Computed values

defect complex of an O vacancy and 2 N substituted for 2 adjoining O in the vicinity of the a-SiO2–a-InGaZnO4 interface (structural model 2), 1.3 Å into the a-InGaZnO4 from interface 2 | HISS (remark: one site in one model; shallow levels aren't counted; a nearby site is lower; a lower state of another sort isn't counted; the defect moves or rebonds away from this site; includes a wider rearrangement of the stack) | thermodynamically stable charge state with EF at the valence band maximum of amorphous InGaZnO4: 4 e | stable defect charge for the Fermi level at the bottom of the conduction band of amorphous InGaZnO4: 0.00 e